Simulation summary

NiAg7 (Fm-3m), Cd substituting for Ag (next to 12 Ag), 1 in 28 by r²SCAN → D(E) averaged from about 0.4 eV below to about 0.4 eV above EF 0.343 states/eV per atom
CaLaPt₄Sn₂ (P6̄m2, no. 187), point defect Cd(Sn), on 1 of 8 sublattice sites by BEEF-vdW → D(E) averaged from about 0.4 eV below to about 0.4 eV above EF 0.489 states/eV per atom
famatinite (Cu₃SbS₄), point defect Te(Cu) (site 1 of 2), on 1 of 12 sublattice sites by DFT-LDA → D(E) averaged from about 0.4 eV below to about 0.4 eV above EF 0.364 states/eV per atom
tetragonal germanium phosphide by r2SCAN+SOC → D(E) averaged from about 0.4 eV below to about 0.4 eV above EF 0.235 states/eV per atom
ScCrW₄ (Cm, no. 8) by r2SCAN+rVV10 → D(E) averaged from about 0.4 eV below to about 0.4 eV above EF 0.705 states/eV per atom, excess enthalpy over a mechanical mixture of C2/m ScCr₅ and C2/m ScW₅ 2.359 meV atom⁻¹
ordered Zr₀.₄Ti₀.₆C (Immm, no. 71), point defect Ta(Ti) (site 2 of 2), on 1 of 15 sublattice sites by r2SCAN+SOC → D(E) averaged from about 0.4 eV below to about 0.4 eV above EF 0.151 states/eV per atom
Ti₄WIn₃ (P4/mmm, no. 123), neutral point defect W(In) (13-fold site), 32 atoms per supercell by v2-sregTM → D(E) averaged from about 0.4 eV below to about 0.4 eV above EF 0.760 states/eV per atom
Mo₂Ir₃Rh₃ (P6̄m2, no. 187), point defect Cu(Ir), on 1 of 9 sublattice sites by r2SCAN+rVV10 → D(E) averaged from about 0.4 eV below to about 0.4 eV above EF 0.722 states/eV per atom
Pd11PtAl4 (Amm2) by r²SCAN → D(E) averaged from about 0.4 eV below to about 0.4 eV above EF 0.576 states/eV per atom
tungsten diphosphide (C2/m, no. 12), point defect Cl(P) (8-fold site), 12.5% Cl doping by HLE17 → D(E) averaged from about 0.4 eV below to about 0.4 eV above EF 0.370 states/eV per atom
LiPdH (P4/mmm, no. 123), neutral point defect Oᵢ, 48 atoms per supercell by GGA-PBEsol → D(E) averaged from about 0.4 eV below to about 0.4 eV above EF 0.145 states/eV per atom
B₂NP (R3m, no. 160), neutral point defect B(P) (site 2 of 2), 32 atoms per supercell by GGA-PBEsol → D(E) averaged from about 0.4 eV below to about 0.4 eV above EF 0.074 states/eV per atom
BaCaPtAl (R3m, no. 160), point defect Sr(Ba), on 1 of 7 sublattice sites by HSE → D(E) averaged from about 0.4 eV below to about 0.4 eV above EF 0.733 states/eV per atom
Zr6CoIn2 (P-62m), Mg substituting for In, 25% Mg by r2SCAN+rVV10 → D(E) averaged from about 0.4 eV below to about 0.4 eV above EF 1.066 states/eV per atom
CrSi2-type niobium digermanide, neutral point defect V(Ge), 27 atoms per supercell by HSE → D(E) averaged from about 0.4 eV below to about 0.4 eV above EF 0.301 states/eV per atom
Hf₆In₂N (Fm3̄m, no. 225) by DFT-LDA → D(E) averaged from about 0.4 eV below to about 0.4 eV above EF 0.795 states/eV per atom
ZrPdNiSn (F4̄3m, no. 216), neutral point defect V(Zr), 32 atoms per supercell by MS-PBEl → D(E) averaged from about 0.4 eV below to about 0.4 eV above EF 0.528 states/eV per atom
Au2Ag7PdSn2 (Cm) by GGA-PBEsol → D(E) averaged from about 0.4 eV below to about 0.4 eV above EF 0.294 states/eV per atom
Sr₂AuIn₃ (Cm, no. 8), point defect Cd(In) (site 3 of 3), on 1 of 12 sublattice sites by mBEEF → D(E) averaged from about 0.4 eV below to about 0.4 eV above EF 0.440 states/eV per atom
CrB-type scandium monosilicide (Cmcm, no. 63), point defect Hf(Sc), on 1 of 14 sublattice sites by HSE → D(E) averaged from about 0.4 eV below to about 0.4 eV above EF 0.368 states/eV per atom
Ta2WVS8 (Imm2), neutral S vacancy (site 2 of 4), 24-atom cell by r2SCAN+rVV10+SOC → D(E) averaged from about 0.4 eV below to about 0.4 eV above EF 0.486 states/eV per atom
Mo₄Cr₃ (I4/mmm, no. 139) by optB88-vdW → D(E) averaged from about 0.4 eV below to about 0.4 eV above EF 0.863 states/eV per atom
TaNbRh6Co6Al2 (Imm2) by HSE (remark: doubtful: the cell may not be fully relaxed) → D(E) averaged from about 0.4 eV below to about 0.4 eV above EF 0.535 states/eV per atom, excess enthalpy over a mechanical mixture of Amm2 TaRh₃Co₃Al and Amm2 NbRh₃Co₃Al 0.563 meV atom⁻¹
Mg₃Y₄Ir (P4/mmm, no. 123), neutral point defect V(Ir), 32 atoms per supercell by HSE → D(E) averaged from about 0.4 eV below to about 0.4 eV above EF 0.693 states/eV per atom
TaMnTe2, sheet by GGA-PBEsol → D(E) averaged from about 0.4 eV below to about 0.4 eV above EF 0.690 states/eV per atom, spin polarisation in the vicinity of the Fermi level 13.36 %, maximum site-projected spin moment 0.528 μB
Ni3AgIn2 (P-6m2) by HSE → D(E) averaged from about 0.4 eV below to about 0.4 eV above EF 0.427 states/eV per atom
Y₄Rh₃Pt (P4/mmm, no. 123), point defect Al(Pt), on 1 of 4 sublattice sites by OFR2 → D(E) averaged from about 0.4 eV below to about 0.4 eV above EF 0.527 states/eV per atom
Mg₉In₂Al (P4/mmm, no. 123) by HSE12s → D(E) averaged from about 0.4 eV below to about 0.4 eV above EF 0.358 states/eV per atom
HfZrCTe (P6₃mc, no. 186), point defect I(Te), on 1 of 8 sublattice sites by GGA-PBEsol → D(E) averaged from about 0.4 eV below to about 0.4 eV above EF 0.286 states/eV per atom
Ca₂Pt₆Si₃ (P31m, no. 157), point defect As(Si), on 1 of 9 sublattice sites by WC → D(E) averaged from about 0.4 eV below to about 0.4 eV above EF 0.401 states/eV per atom
MnAl₁₂ (Im3̄, no. 204), point defect Zn(Al), on 1 of 24 sublattice sites by r2SCAN+rVV10 → D(E) averaged from about 0.4 eV below to about 0.4 eV above EF 0.292 states/eV per atom
τ-manganese aluminum (P4/mmm, no. 123), point defect Cr(Al), on 1 of 16 sublattice sites by GGA-PBEsol (remark: doubtful) → D(E) averaged from about 0.4 eV below to about 0.4 eV above EF 0.638 states/eV per atom, spin polarisation in the vicinity of the Fermi level -40.91 %, net spin magnetic moment per cell 33.47 μB, maximum site-projected spin moment 2.243 μB